Calculated properties

We ran optB88-vdW//rev-vdW-DF2 on the decomposition of surface-bound RuO<sub>3</sub> to surface-bound RuO<sub>2</sub> and oxygen adatom on Ru(10-15) (remark: the same calculation in rev-vdW-DF2 missed its lab check; the barrier may be too low, as DFT didn't follow the whole path) and found that its activation barrier from the adsorbed reactant is 0.16 eV and its energy of the transition state relative to the gas-phase reactant is -6.15 eV.
We ran optB88-vdW//rev-vdW-DF2 on the scission of surface-bound BN into adsorbed B and N on the Si-terminated (011) plane of PtSi (Miller indices referred to axes with b < a < c) (remark: the same calculation in rev-vdW-DF2 missed its lab check; the surface itself rearranges; the barrier may be far too high, as the path may not begin at the reactant's lowest pose) and found that its activation barrier from the adsorbed reactant is 2.61 eV.
When the splitting of surface-bound CH<sub>2</sub>NH into surface-bound CH<sub>2</sub> and NH on the Si-terminated (210) face of TiSi (b shortest, a longest) is calculated with rev-vdW-DF2 (remark: this method missed its lab check), the activation barrier from the adsorbed reactant is 1.05 eV and the energy of the transition state relative to the gas-phase reactant is -0.64 eV.
We ran r2SCAN+rVV10//rev-vdW-DF2 on the reaction Al(iPr-amd)Cl2* → AlCl2* + iPr-amd* on Al-terminated θ-CuAl2(001) (iPr-amd: N,N'-diisopropylacetamidinate) (remark: the same calculation in rev-vdW-DF2 missed its lab check) and found that its activation barrier from the adsorbed reactant is 1.27 eV and its energy of the transition state relative to the gas-phase reactant is -0.21 eV.
When the elementary step CCHCHCC* + * → CHCC* + CHC* on Mo(110) is calculated with r2SCAN+rVV10//rev-vdW-DF2 (remark: the same calculation in rev-vdW-DF2 missed its lab check), the activation barrier from the adsorbed reactant is 1.03 eV.
We ran RPBE//rev-vdW-DF2 on the reaction CH3C(CH2)NCHCNC* → CH3C(CH2)NCHC* + CN* on Ni-terminated δ-Ni2Si(100) (axes b < a < c) and found that its activation barrier from the adsorbed reactant is 0.72 eV.
When the decomposition of surface-bound C<sub>2</sub>H<sub>4</sub> to surface-bound CH<sub>2</sub>CH and hydrogen adatom on Rh(111) is calculated with optB88-vdW//rev-vdW-DF2 (remark: the same calculation in rev-vdW-DF2 missed its lab check), the activation barrier from the adsorbed reactant is 0.56 eV and the energy of the transition state relative to the gas-phase reactant is -0.67 eV.
We ran RPBE//rev-vdW-DF2 on the fragmentation of adsorbed Al(CH<sub>3</sub>)Br into AlBr and CH<sub>3</sub> adspecies on Al-terminated Al<sub>3</sub>Ta(110) (remark: the saddle has no imaginary mode on a rigid slab; the top lies below the separated reactants or products) and found that its activation barrier from the adsorbed reactant is 0.62 eV.
We ran RPBE//rev-vdW-DF2 on the elementary step *SiCl<sub>2</sub>I → *SiClI + *Cl on the Si/Ti-terminated (131) facet of TiSi<sub>2</sub> (C54 structure, a < b < c) (remark: the saddle is mainly another motion than the bond's breaking; further bonds break past the saddle) and found that its activation barrier from the adsorbed reactant is 0.44 eV.
When the surface reaction OH(ads) → H(ads) + O(ads) on Si-terminated Mo<sub>5</sub>Si<sub>3</sub>(110) is calculated with r2SCAN+rVV10//rev-vdW-DF2 (remark: the same calculation in rev-vdW-DF2 missed its lab check), the activation barrier from the adsorbed reactant is 1.05 eV.
When the elementary step CH<sub>3</sub>CH<sub>2</sub>CH<sub>2</sub>CH<sub>3</sub>* → CH<sub>3</sub>CH<sub>2</sub>CH<sub>2</sub>CH<sub>2</sub>* + H* at the N/Ti-terminated (100) surface of TiN is calculated with r2SCAN+rVV10//rev-vdW-DF2 (remark: the same calculation in rev-vdW-DF2 missed its lab check), the activation barrier from the adsorbed reactant is 1.49 eV and the energy of the transition state relative to the gas-phase reactant is 0.96 eV.
We ran RPBE//rev-vdW-DF2 on the dissociation of adsorbed Al(CH<sub>3</sub>CH(CH<sub>2</sub>)CH<sub>3</sub>)2Cl into adsorbed Al(CH<sub>3</sub>CH(CH<sub>2</sub>)CH<sub>3</sub>)Cl and CH<sub>3</sub>CH(CH<sub>2</sub>)CH<sub>3</sub> on Al-terminated Al<sub>3</sub>Ti(110) (remark: the saddle has no imaginary mode on a rigid slab) and found that its activation barrier from the adsorbed reactant is 0.09 eV and its energy of the transition state relative to the gas-phase reactant is 0.11 eV.
We ran RPBE//rev-vdW-DF2 on MoF<sub>4</sub>* → MoF<sub>3</sub>* + F* on the Si-terminated (10-11) surface of hexagonal MoSi<sub>2</sub> (remark: the surface itself rearranges; the top lies below the separated reactants or products) and found that its activation barrier from the adsorbed reactant is -0.03 eV.
We ran RPBE//rev-vdW-DF2 on the reaction MoO(NH3)Cl* → MoO(NH3)* + Cl* on Mo/N-terminated β-Mo2N(001) and found that its activation barrier from the adsorbed reactant is 0.71 eV.
When the NiSi(111) surface reaction SiHN(C(CH<sub>3</sub>)(NCH(CH<sub>3</sub>)<sub>2</sub>))(CH(CH<sub>3</sub>)<sub>2</sub>) → iPr-amd + SiH (Ni/Si termination, all species adsorbed) (iPr-amd: N,N'-diisopropylacetamidinate) is calculated with optB88-vdW//rev-vdW-DF2 (remark: the same calculation in rev-vdW-DF2 missed its lab check; the surface itself rearranges; the saddle has no imaginary mode on a rigid slab), the activation barrier from the adsorbed reactant is 0.47 eV.
When the reaction Ir(cod)(Cp)* → Ir(cyclo[CCH2CH2CHCHCH2CH2CH])(Cp)* + H* on Ir(111) (cod: 1,5-cyclooctadiene) is calculated with r2SCAN+rVV10//rev-vdW-DF2 (remark: the same calculation in rev-vdW-DF2 missed its lab check), the activation barrier from the adsorbed reactant is 0.20 eV and the energy of the transition state relative to the gas-phase reactant is -1.36 eV.